First-principles data

tetragonal Hf₂Ru₅InB₂ in P4/mbm, no. 127 by r²SCAN → D(E_F) with spin-orbit interaction 0.63 per eV per atom